- Rb<sub>2</sub>AuCuTe<sub>2</sub>, (100) slab, about 8 Å thick (on the ordered crystal's own axes), with K for the outermost Rb: GGA-PBEsol absorbed-to-incident intensity ratio I<sub>abs</sub>/I<sub>0</sub> at 193 nm (free-standing film) 7.990 %